α-Si3N4, shear strain of +3.6% between the [0001] and [11-20] directions / MACE-MPA-0 (machine-learned potential) / strain energy per atom: 5.377 meV atom⁻¹ / stress in shear: 4.511 GPa
Fe6GaIn (P4/mmm, no. 123) / BEEF-vdW / mean atomic volume: 13.2 Å^3/atom
Ga2Al4AsBi5 (P3m1, no. 156) / HSE06 / calculated bandgap energy: 0.00 eV
orthorhombic AgCNS (Pnnm, no. 58), ε_biax = +3% in the (001) plane, all other strains zero / PET-OMat-S (machine-learned potential) / strain energy per atom: 3.239 meV atom⁻¹ / average in-plane stress (σxx + σyy)/2 (tensile > 0): 0.860 GPa
Ba2SrWSe6 (C2/m, no. 12) / PBEsol / formation energy: -1.18 eV atom⁻¹
Cu2HgSnS3Se (Cm) / PET-OMAD-S (machine-learned potential) (remark: without LO-TO splitting) / maximum zone-center phonon frequency (no LO-TO splitting): 321 cm^-1
Mg2GeS4 (P-3m1, no. 164), using the Mg2SiS4 cell parameters / PBEsol / bulk modulus: 62 GPa
Pd2Au2Al (I4/mmm) / r2SCAN / formation energy: -0.52 eV atom⁻¹